According to CCSD(T)//ωB97X-D3(BJ), gaseous SiMe3(OAc) (name: (acetato)trimethylsilane) (remark: not checked against measurements; the ion is at best metastable) has an AEA of -0.88 eV and a first VDE of the corresponding monoanion of 1.19 eV.
According to harmonic transition-state theory on r2SCAN+rVV10//rev-vdW-DF2, the reaction Cu(dmap)2* + H* → Cu(dmap)* + Hdmap* on Al-terminated θ-CuAl2(001) precovered with 16.4 H per nm² (1.83 nm² cell, Hdmap: 1-dimethylamino-2-propanol, dmap: 1-dimethylamino-2-propoxide) (remark: the same calculation in rev-vdW-DF2 missed its lab check on clean surfaces' barriers; the surface itself rearranges; a bond is so stretched that an adsorbate may be little more than its pieces; the layer rearranges into a higher form than its reference, and a lower one may exist; an adsorbed state may be short-lived; it may split as it lands; the barrier may be far too high, as the path may not begin at the reactant's lowest pose; may include a further rebuilding of the surface; may be too fast, as any rise to the separated fragments isn't counted) has a log₁₀(k1/s⁻¹), forward step, per site with θ = 1 for each adsorbed reactant, T = 200 °C of -24.8, a log₁₀(k1/s⁻¹), forward step, per site with θ = 1 for each adsorbed reactant, T = 300 °C of -18.2 and a log₁₀(k1/s⁻¹), forward step, per site with θ = 1 for each adsorbed reactant, T = 400 °C of -13.5.
According to optB88-vdW//rev-vdW-DF2, Ir(hfac)(CO)2* → Ir(hfac)(CO)* + CO* on Ir(111) with 5.0 O atoms nm⁻² preadsorbed (1.61 nm² cell, hfac: hexafluoroacetylacetonate) (remark: the same calculation in rev-vdW-DF2 missed its lab check on clean surfaces' barriers) has an Ea from the adsorbed reactant of 0.41 eV, a transition-state energy relative to the gas-phase reactant of -2.08 eV and a ΔEa,app (covered − clean), with gas-phase reference states of 0.46 eV.
At the r2SCAN ΔSCF level, the (Mg_{In}–P_{In}) defect complex in zinc blende InP in F-43m, #216 (charge -1, atom: Mg with 4 P at 2.49 to 2.59 Å, part of the defect) (remark: such values missed their lab check, which had only other elements; one k-point can split like atoms by about 0.3 eV; the frozen core may make Mg's shifts 10 to 20% too large) shows a Mg 2p core-level binding energy shift relative to substitutional Mg on the In site in charge state -1 of 0.27 eV, an initial-state Mg 2p binding-energy shift with respect to the Mg_In defect with charge -1 of 0.29 eV and a Mg 2p XPS shift due to final-state effects (referenced to magnesium substituting for indium in the -1 charge state) of -0.02 eV.